compound; case; theory; remark; electron-impact ionization rate coefficient (Maxwellian electrons, kT = 2 eV) [m³/s]; electron-impact ionization rate coefficient (Maxwellian electrons, kT = 3 eV) [m³/s]; electron-impact ionization rate coefficient (Maxwellian electrons, kT = 5 eV) [m³/s]; electron-impact ionization rate coefficient (Maxwellian electrons, kT = 10 eV) [m³/s]
gaseous WH2F2; name: difluorodihydridotungsten; binary-encounter-Bethe (BEB) theory on Hartree-Fock orbitals with an ωB97M-V threshold; "not checked against measurements; Hartree-Fock's electronic state may differ from DFT's; a ground state's spin is unsure"; 1.3e-16; 1e-15; 7.2e-15; 4.1e-14
gaseous SeOF2; name: difluorooxoselenium; binary-encounter-Bethe (BEB) theory on Hartree-Fock orbitals with an ωB97M-V threshold; not checked against measurements; 2.8e-17; 3.6e-16; 3.5e-15; 2.6e-14
gaseous IrBr(CO)2; name: bromodicarbonyliridium; binary-encounter-Bethe (BEB) theory on Hartree-Fock orbitals with an ωB97M-V threshold; "not checked against measurements; Hartree-Fock's electronic state may differ from DFT's"; 3.6e-16; 2.9e-15; 1.8e-14; 9.3e-14
gaseous GaMe2(OH2); name: aquadimethylgallium; binary-encounter-Bethe (BEB) theory on Hartree-Fock orbitals with an ωB97M-V threshold; not checked against measurements; 1.1e-15; 5e-15; 2.2e-14; 9.3e-14
gaseous Zr(SiH3)4; name: tetrakis(silyl)zirconium; binary-encounter-Bethe (BEB) theory on Hartree-Fock orbitals with an ωB97M-V threshold; "not checked against measurements; Hartree-Fock's electronic state may differ from DFT's"; 1.2e-15; 8e-15; 4.5e-14; 2e-13
gaseous ZrF; name: zirconium monofluoride; binary-encounter-Bethe (BEB) theory on Hartree-Fock orbitals with an ωB97M-V threshold; "not checked against measurements; Hartree-Fock's electronic state may differ from DFT's; a ground state's spin is unsure"; 1.6e-15; 6.9e-15; 2.4e-14; 7.5e-14
gaseous TiCl2(NH3); name: amminedichlorotitanium; binary-encounter-Bethe (BEB) theory on Hartree-Fock orbitals with an ωB97M-V threshold; "not checked against measurements; Hartree-Fock's electronic state may differ from DFT's"; 4.7e-16; 3.4e-15; 2e-14; 9.8e-14
gaseous SeHBr; name: bromohydridoselenium; binary-encounter-Bethe (BEB) theory on Hartree-Fock orbitals with an ωB97M-V threshold; not checked against measurements; 3.6e-16; 2.6e-15; 1.6e-14; 7.1e-14
gaseous Ta(NtBu)Cl3; name: (tert-butylimido)trichlorotantalum; binary-encounter-Bethe (BEB) theory on Hartree-Fock orbitals with an ωB97M-V threshold; "not checked against measurements; Hartree-Fock's electronic state may differ from DFT's"; 4.3e-16; 3.9e-15; 2.9e-14; 1.6e-13
gaseous HfEt(NMe2)2; name: bis(dimethylamido)(ethyl)hafnium; binary-encounter-Bethe (BEB) theory on Hartree-Fock orbitals with an ωB97M-V threshold; "not checked against measurements; Hartree-Fock's electronic state may differ from DFT's"; 2.1e-15; 9.6e-15; 4.5e-14; 2e-13
gaseous Zr(OiPr)2; name: diisopropoxozirconium; binary-encounter-Bethe (BEB) theory on Hartree-Fock orbitals with an ωB97M-V threshold; "not checked against measurements; Hartree-Fock's electronic state may differ from DFT's; a ground state's spin is unsure; spin-contaminated"; 3.1e-15; 1.2e-14; 4.7e-14; 1.9e-13
gaseous Cu(thd); name: (2,2,6,6-tetramethyl-3,5-heptanedionato)copper; binary-encounter-Bethe (BEB) theory on Hartree-Fock orbitals with an ωB97M-V threshold; "not checked against measurements; its ionization threshold is unsure; Hartree-Fock's electronic state may differ from DFT's"; 6.5e-16; 4.7e-15; 3.1e-14; 1.8e-13
gaseous Al(O2CH)3; name: tris(formato)aluminium; binary-encounter-Bethe (BEB) theory on Hartree-Fock orbitals with an ωB97M-V threshold; not checked against measurements; 8.8e-17; 1.1e-15; 1e-14; 7.1e-14
gaseous WH2Cl4; name: tetrachlorodihydridotungsten; binary-encounter-Bethe (BEB) theory on Hartree-Fock orbitals with an ωB97M-V threshold; "not checked against measurements; Hartree-Fock's electronic state may differ from DFT's"; 2.4e-16; 2.5e-15; 1.9e-14; 1.1e-13
gaseous SiMe2(SiMe3); name: dimethyl(trimethylsilyl)silicon; binary-encounter-Bethe (BEB) theory on Hartree-Fock orbitals with an ωB97M-V threshold; not checked against measurements; 1.1e-15; 6.3e-15; 3.4e-14; 1.6e-13
gaseous WS2; name: tungsten disulfide; binary-encounter-Bethe (BEB) theory on Hartree-Fock orbitals with an ωB97M-V threshold; "not checked against measurements; Hartree-Fock's electronic state may differ from DFT's; a ground state's spin is unsure"; 6.1e-16; 4.3e-15; 2.4e-14; 1.1e-13
gaseous MoCp(CO)3; name: tricarbonyl(cyclopentadienyl)molybdenum; binary-encounter-Bethe (BEB) theory on Hartree-Fock orbitals with an ωB97M-V threshold; "not checked against measurements; its ionization threshold is unsure; Hartree-Fock's electronic state may differ from DFT's"; 9.1e-16; 5.7e-15; 3.1e-14; 1.5e-13
gaseous SiFCl2I; name: dichlorofluoroiodosilane; binary-encounter-Bethe (BEB) theory on Hartree-Fock orbitals with an ωB97M-V threshold; not checked against measurements; 3.5e-16; 3e-15; 1.9e-14; 9.9e-14
gaseous InH2(NHtBu); name: (tert-butylamido)dihydridoindium; binary-encounter-Bethe (BEB) theory on Hartree-Fock orbitals with an ωB97M-V threshold; not checked against measurements; 5.2e-16; 3.8e-15; 2.3e-14; 1.2e-13
gaseous Ru(allyl)Br(CO); name: (allyl)bromo(carbonyl)ruthenium; binary-encounter-Bethe (BEB) theory on Hartree-Fock orbitals with an ωB97M-V threshold; "not checked against measurements; Hartree-Fock's electronic state may differ from DFT's"; 6.7e-16; 4.7e-15; 2.7e-14; 1.3e-13
gaseous SiH2FCl; name: chlorofluorosilane; binary-encounter-Bethe (BEB) theory on Hartree-Fock orbitals with an ωB97M-V threshold; not checked against measurements; 7.1e-17; 8.2e-16; 6.9e-15; 4.3e-14
gaseous As(SH); name: (sulfanyl)arsenic; binary-encounter-Bethe (BEB) theory on Hartree-Fock orbitals with an ωB97M-V threshold; not checked against measurements; 5e-16; 3.2e-15; 1.7e-14; 7.3e-14
gaseous MoCp(allyl); name: (allyl)(cyclopentadienyl)molybdenum; binary-encounter-Bethe (BEB) theory on Hartree-Fock orbitals with an ωB97M-V threshold; "not checked against measurements; Hartree-Fock's electronic state may differ from DFT's; a ground state's spin is unsure"; 1.5e-15; 8.5e-15; 4.2e-14; 1.9e-13
gaseous SiClBr; name: bromochlorosilylene; binary-encounter-Bethe (BEB) theory on Hartree-Fock orbitals with an ωB97M-V threshold; not checked against measurements; 3.1e-16; 2.6e-15; 1.6e-14; 8e-14
gaseous GaI3; name: gallium triiodide; binary-encounter-Bethe (BEB) theory on Hartree-Fock orbitals with an ωB97M-V threshold; not checked against measurements; 7.9e-16; 6.1e-15; 3.5e-14; 1.6e-13
gaseous C3F6; name: hexafluoropropene; binary-encounter-Bethe (BEB) theory on Hartree-Fock orbitals with an ωB97M-V threshold; not checked against measurements; 5e-17; 4.9e-16; 4.3e-15; 3.4e-14
gaseous W(CF3)Cl5; name: pentachloro(trifluoromethyl)tungsten; binary-encounter-Bethe (BEB) theory on Hartree-Fock orbitals with an ωB97M-V threshold; "not checked against measurements; Hartree-Fock's electronic state may differ from DFT's"; 2.2e-16; 2.4e-15; 2e-14; 1.2e-13